DFT results

In2GaAlO6 [P-6m2], +1% biaxial strain in the (11-20) plane by PBEsol (remark: doubtful) -> harmonic mean of the directional hole effective masses 1.827 mₑ
ordered Si₀.₅Ge₀.₅ [#194] by r2SCAN (remark: doubtful) -> bulk elastic modulus 83 GPa
CdCuSb [#216] by PET-OMat-S (machine-learned potential) -> bulk elastic modulus 70 GPa
Ta₃HfC₂ [#194] by MACE-MPA-0 (machine-learned potential) -> lowest optical-branch frequency at the BZ center (negative for an imaginary mode) 18.81 cm^-1
pyrite-type PdSb₂, uniaxial strain ε = -3% along [110] by PBEsol -> theoretical density 8.668 g cm⁻³, average nearest-neighbour interatomic distance 2.657 Å, shortest bond length from Pd to its first coordination sphere 2.643 Å, longest Pd bond length in the first coordination shell 2.699 Å, avg. transverse strain ε_T 1.231 %; vs measured: unstrained PdSb2 (pyrite, Pa-3): density 8.625 g/cm³ (298 K)
ordered Sn₀.₅Si₀.₅O₂ [#14] by PET-MAD-S 1.6 (machine-learned potential) -> volume per atom 9.8 A^3/atom
CaSO₄ [#216], under 1 GPa pressure by PBEsol+D3 (remark: doubtful) -> harmonic mean of the directional hole effective masses 3.656 mₑ
AuCuPdSn [#156] by PBE -> volume per atom 19.6 A^3/atom